First-principles data

Crystal & Symmetry & System & Method & Result \\
\hline
NbZrW & Imma & - & PET-MAD-S 1.6 (machine-learned potential) & bulk elastic modulus 147 GPa \\
fluorite-type nickel disilicide & - & biaxially strained by +1% in the (001) plane & HSE06 & density of states within about 0.2 eV of the Fermi energy 0.237 states/eV per atom; Fermi-surface average of v_F 7.605 10⁵ m/s; energy difference ΔE with respect to the unstrained lattice 0.648 meV/atom; average in-plane stress (tensile positive) 1.310 GPa \\